Simulation summary

formula & system & theory & remark & core-level C 1s binding energy (from the vacuum level of the adsorbate-free surface, calibrated to one measured line) [eV] \\
\hline
amorphous SiO2 surface with OH at an areal density of 4.1 nm⁻² & C atom (in C6H20AlN3; bonded to 3 H and N; C-N 1.49 Å; one of 4 alike) of reacted Al(NMe2)3 (turned into C6H20AlN3 (with H2 from the slab, on O)), surface concentration Γ = 0.69 nm⁻² & HSE06 ΔSCF on r2SCAN+rVV10 geometries & its lab check passed, but had no case like this; one small patch, and a learned potential made the glass; the surface is metastable, as it has a lower form; other products may be lower & 291.91 \\